Calculated properties

Sc6Mg7 in R-3m by DFT-r2SCAN -> absorption of a small sphere in water (400 to 700 nm) 28 μm²/μm³, absorption of a small sphere in water (700 to 1350 nm) 7.5 μm²/μm³
La2Ru2Si in C2/c by DFT-r2SCAN -> absorption of a small sphere in water (400 to 700 nm) 12 μm²/μm³, absorption of a small sphere in water (700 to 1350 nm) 4.1 μm²/μm³
LaPdGa2Ge in Imm2 by DFT-r2SCAN -> absorption of a small sphere in water (400 to 700 nm) 14 μm²/μm³, absorption of a small sphere in water (700 to 1350 nm) 4.5 μm²/μm³
La4Pd12Sn in Im-3m by DFT-r2SCAN -> absorption of a small sphere in water (400 to 700 nm) 11 μm²/μm³, absorption of a small sphere in water (700 to 1350 nm) 6.1 μm²/μm³
YSc3Ag4 in P4/mmm by DFT-r2SCAN -> absorption of a small sphere in water (400 to 700 nm) 29 μm²/μm³, absorption of a small sphere in water (700 to 1350 nm) 9.5 μm²/μm³
La2HfZrP4 in P2/m by DFT-r2SCAN -> absorption of a small sphere in water (400 to 700 nm) 12 μm²/μm³, absorption of a small sphere in water (700 to 1350 nm) 13 μm²/μm³
Y2Pd3AlGe4 in P-4m2 by DFT-r2SCAN -> absorption of a small sphere in water (400 to 700 nm) 15 μm²/μm³, absorption of a small sphere in water (700 to 1350 nm) 6.1 μm²/μm³
Ta2Nb3Mo3 in Immm by DFT-r2SCAN -> absorption of a small sphere in water (400 to 700 nm) 12 μm²/μm³, absorption of a small sphere in water (700 to 1350 nm) 4.1 μm²/μm³
V2Zn in Fmmm by DFT-r2SCAN -> absorption of a small sphere in water (400 to 700 nm) 11 μm²/μm³, absorption of a small sphere in water (700 to 1350 nm) 5.0 μm²/μm³
LaYSi in I4/mmm by DFT-r2SCAN -> absorption of a small sphere in water (400 to 700 nm) 17 μm²/μm³, absorption of a small sphere in water (700 to 1350 nm) 5.1 μm²/μm³
Ca3Au4Al7 in C2/m by DFT-r2SCAN -> absorption of a small sphere in water (400 to 700 nm) 17 μm²/μm³, absorption of a small sphere in water (700 to 1350 nm) 3.9 μm²/μm³
Pt9GaAl2 in P4/mmm by DFT-r2SCAN -> absorption of a small sphere in water (400 to 700 nm) 8.9 μm²/μm³, absorption of a small sphere in water (700 to 1350 nm) 3.4 μm²/μm³
LaAu5Ga3 in Cmcm by DFT-r2SCAN -> absorption of a small sphere in water (400 to 700 nm) 17 μm²/μm³, absorption of a small sphere in water (700 to 1350 nm) 3.9 μm²/μm³
Ca5MgIn4 in P4/mmm by DFT-r2SCAN -> absorption of a small sphere in water (400 to 700 nm) 26 μm²/μm³, absorption of a small sphere in water (700 to 1350 nm) 6.0 μm²/μm³
Y3MgAgAu2In2 in Amm2 by DFT-r2SCAN -> absorption of a small sphere in water (400 to 700 nm) 18 μm²/μm³, absorption of a small sphere in water (700 to 1350 nm) 4.6 μm²/μm³
Ca3AgAl3Sn2 in P-62m by DFT-r2SCAN -> absorption of a small sphere in water (400 to 700 nm) 14 μm²/μm³, absorption of a small sphere in water (700 to 1350 nm) 4.1 μm²/μm³
YMg3Ir in P21/m by DFT-r2SCAN -> absorption of a small sphere in water (400 to 700 nm) 21 μm²/μm³, absorption of a small sphere in water (700 to 1350 nm) 4.6 μm²/μm³
Mg4Au3Ga in P4/mmm by DFT-r2SCAN -> absorption of a small sphere in water (400 to 700 nm) 9.1 μm²/μm³, absorption of a small sphere in water (700 to 1350 nm) 1.4 μm²/μm³
Hf2ZrC3 in P-3m1 by DFT-r2SCAN -> absorption of a small sphere in water (400 to 700 nm) 16 μm²/μm³, absorption of a small sphere in water (700 to 1350 nm) 6.7 μm²/μm³
Zr5Ru6Al in Immm by DFT-r2SCAN -> absorption of a small sphere in water (400 to 700 nm) 8.8 μm²/μm³, absorption of a small sphere in water (700 to 1350 nm) 3.7 μm²/μm³
ScCu2Al2 in I4/mmm by DFT-r2SCAN -> absorption of a small sphere in water (400 to 700 nm) 22 μm²/μm³, absorption of a small sphere in water (700 to 1350 nm) 5.4 μm²/μm³
fluorite-type copper dialuminide by DFT-r2SCAN -> absorption of a small sphere in water (400 to 700 nm) 13 μm²/μm³, absorption of a small sphere in water (700 to 1350 nm) 5.0 μm²/μm³
La3Pd20Si6 in Fm-3m by DFT-r2SCAN -> absorption of a small sphere in water (400 to 700 nm) 17 μm²/μm³, absorption of a small sphere in water (700 to 1350 nm) 5.7 μm²/μm³
Cs2HgI in Cmcm by r2SCAN+rVV10 -> absorption of a small sphere in water (400 to 700 nm) 7.6 μm²/μm³, absorption of a small sphere in water (700 to 1350 nm) 21 μm²/μm³
ScNiCu in Cmcm by DFT-r2SCAN -> absorption of a small sphere in water (400 to 700 nm) 17 μm²/μm³, absorption of a small sphere in water (700 to 1350 nm) 5.8 μm²/μm³
Cr2NiRu in P4/mmm by DFT-r2SCAN -> absorption of a small sphere in water (400 to 700 nm) 8.4 μm²/μm³, absorption of a small sphere in water (700 to 1350 nm) 3.6 μm²/μm³
Ti2NbAu in P4/mmm by DFT-r2SCAN -> absorption of a small sphere in water (400 to 700 nm) 14 μm²/μm³, absorption of a small sphere in water (700 to 1350 nm) 4.6 μm²/μm³
Ni3Zn2 in R-3m by DFT-r2SCAN -> absorption of a small sphere in water (400 to 700 nm) 22 μm²/μm³, absorption of a small sphere in water (700 to 1350 nm) 6.1 μm²/μm³
MnPd2Zn in I4/mmm by DFT-r2SCAN -> absorption of a small sphere in water (400 to 700 nm) 13 μm²/μm³, absorption of a small sphere in water (700 to 1350 nm) 3.5 μm²/μm³
SmRu4Sn6 in I-42m by DFT-r2SCAN -> absorption of a small sphere in water (400 to 700 nm) 9.4 μm²/μm³, absorption of a small sphere in water (700 to 1350 nm) 3.5 μm²/μm³
Sc4Ni2Rh in R-3m by DFT-r2SCAN -> absorption of a small sphere in water (400 to 700 nm) 19 μm²/μm³, absorption of a small sphere in water (700 to 1350 nm) 6.7 μm²/μm³
TiCrAg in P4/nmm by DFT-r2SCAN -> absorption of a small sphere in water (400 to 700 nm) 14 μm²/μm³, absorption of a small sphere in water (700 to 1350 nm) 3.8 μm²/μm³